{"formula": "Sr2NpMoO6", "sg": "P21/c", "xc": "r²SCAN+U", "electrons per atom (filled shells, Np 6d)": 1.7, "band centre from the valence band top (filled shells, Np 6d) [eV]": -4.69, "electrons per atom (filled shells, Np 5f)": 3.7, "band centre from the valence band top (filled shells, Np 5f) [eV]": -2.19, "electrons per atom (filled shells, Mo 4d)": 4.0, "band centre from the valence band top (filled shells, Mo 4d) [eV]": -3.17}
{"formula": "ZrRhZn", "sg": "P-62m", "xc": "r2SCAN meta-GGA", "mean interband ε2 from 800 to 2500 nm": 43}
{"formula": "Ca4CrN4", "sg": "P-1", "xc": "r2SCAN meta-GGA", "energy above hull [meV/atom]": 45, "cohesive energy [eV/atom]": 4.49, "density [g/cm³]": 3.29}
{"formula": "ZrB12 (zirconium dodecaboride)", "sg": "Fm-3m", "xc": "r2SCAN meta-GGA", "mean interband ε2 from 800 to 2500 nm": 7.9}
{"formula": "CaAu2Al5", "sg": "Immm", "xc": "r2SCAN meta-GGA", "mean Bader charge (Ca) [e]": 1.43, "mean Bader charge (Au) [e]": -3.50, "mean Bader charge (Al) [e]": 1.11}
{"formula": "LaAuZnGa2", "sg": "I-4m2", "xc": "r2SCAN meta-GGA", "shear modulus [GPa]": 42.4, "Young's modulus [GPa]": 110, "Poisson ratio": 0.30, "density [g/cm³]": 8.91, "hydrostatic bulk modulus [GPa]": 90.5, "universal anisotropy index": 0.23}
{"formula": "ZrTi2NiPd3As4", "sg": "Pm", "xc": "r2SCAN meta-GGA", "quadrupole coupling size (Ni) [MHz]": 3.79, "highest NQR line (Ni) [MHz]": 1.91}
{"formula": "Y6Ge2AsTe3", "sg": "C2/m", "xc": "r²SCAN+rVV10", "elastic constant (C46) [GPa]": -7.6}
{"formula": "Na2Tl2Se3", "sg": "C2/m", "xc": "r²SCAN+rVV10", "hole mass (at 22° from the normal to the ab plane) [m_e]": 0.25, "hole mass (along b) [m_e]": 1.4, "hole mass (along [10−1]) [m_e]": 2.9}
{"formula": "ScIr2Ga7", "sg": "I4/mmm", "xc": "r2SCAN meta-GGA", "resistivity times mean free path along worst axis [×10⁻¹⁶ Ω m²]": 15.0}
{"formula": "ScIr2Al", "sg": "P4/mmm", "xc": "r2SCAN meta-GGA", "interband ε2 (0.5 eV)": 25, "interband ε2 (0.75 eV)": 32, "interband ε2 (1 eV)": 40, "interband ε2 (1.25 eV)": 28, "interband ε2 (1.5 eV)": 24, "interband ε2 (2 eV)": 23}
{"formula": "Cs2Pb2TeSe2", "sg": "C2/m", "xc": "r²SCAN+rVV10", "nearest neighbours (Pb–Se) [Å]": 2.83, "nearest neighbours (Pb–Te) [Å]": 2.96, "nearest neighbours (Cs–Se) [Å]": 3.60}